Computed values

r²SCAN gives V2WTi in No. 225 (at 3 gigapascals) a unit cell dimension a of 6.139 angstrom, a density of 9.579 g/cc, a nearest-neighbor distance averaged over all atoms of 2.658 angstrom and a mean Ti-site bond distance (CN = 8) of 2.658 angstrom.
r²SCAN predicts that ditantalum silicide in No. 140 (biaxially strained by -1.2% in the (110) plane) has a volume per atom of 15.8 Å³ per atom.
r²SCAN gives Sc2CF2 in No. 164 an effective mass of electrons of 0.65 m₀.
PBEsol predicts that CsRbH2Se2 in P1 has a density of 3.439 g/cc, a nearest-neighbor distance averaged over all atoms of 2.053 angstrom, a mean bond length at the Cs site for 10-fold coordination of 3.502 angstrom and a mean bond length at the Rb site for 10-fold coordination of 3.517 angstrom.
PBEsol predicts that KNaTeBr6 in No. 149 (uniaxial strain ε = +1% along [11-20]) has a volume per atom of 36.1 Å³ per atom.
PBEsol predicts that Rb2AgCuTe2 in P-6m2 has a lowest optical phonon frequency at Γ (imaginary shown as negative) of 36.60 cm⁻¹, an average κL at 300 K of 1.005 W/(m·K), a lattice contribution to the thermal conductivity normal to the c axis at 300 K of 1.252 W/(m·K), a lattice thermal conductivity κL along c at 300 K of 0.511 W/(m·K) and a directionally averaged lattice thermal conductivity at 300 K without isotope scattering of 1.011 W/(m·K).
Stillinger-Weber (force field) predicts that Cd2Zn4S5Se in No. 160 has a volume per atom of 21.8 Å³ per atom.
r²SCAN gives K4SiGeP4 in No. 23 a volume per atom of 27.8 Å³ per atom.